Crystal & Symmetry & System & Theory & Remark & Result \\
\hline
Au2 Pt1 & Cmcm & - & DFT-PBEsol & - & λ 0.130; electron mean free path (EMFP) at 300 K 33.20 nm \\
W4TiC5 & Amm2 & - & DFT-r2SCAN & - & λ 0.893; electron mean free path (EMFP) at 300 K 2.442 nm \\
Mo1 Si4 V1 & C2/m & on the lattice of TaMoSi4 & DFT-PBEsol & - & λ 0.220; electron mean free path (EMFP) at 300 K 8.702 nm \\
Al4 Ca1 Cd1 & F-43m & - & DFT-r2SCAN & doubtful: two programs disagree under PBEsol & λ 0.870 \\
Ge6 Ta2 W1 & C222 & - & DFT-r2SCAN & - & λ 0.336; electron mean free path (EMFP) at 300 K 7.478 nm \\
Si1 Ta1 Ti1 & Fmmm & on the lattice of HfTiSi & DFT-r2SCAN & - & λ 0.414; electron mean free path (EMFP) at 300 K 3.697 nm \\
Sn2 Ti1 & Fddd & - & DFT-r2SCAN & - & λ 0.258; electron mean free path (EMFP) at 300 K 10.57 nm \\
Ca1 Ga1 Ir1 La1 & Amm2 & - & DFT-r2SCAN & - & λ 0.461; electron mean free path (EMFP) at 300 K 3.851 nm \\
Ca2 Ga1 Li3 & Cm & on the lattice of Ca2Au3Ga & DFT-r2SCAN & - & λ 0.791; electron mean free path (EMFP) at 300 K 2.478 nm \\
Cu2Au & Cmcm & - & DFT-r2SCAN & - & λ 0.203; electron mean free path (EMFP) at 300 K 25.25 nm \\
C6 Si4 Ta1 Ti1 & P3m1 & +2.4% biaxial strain in the (10-10) plane & DFT-r2SCAN & doubtful & λ 0.758; electron mean free path (EMFP) at 300 K 3.240 nm \\
Au1 Ca1 Sr3 & Pm-3m & - & DFT-r2SCAN & - & λ 0.176; electron mean free path (EMFP) at 300 K 13.69 nm \\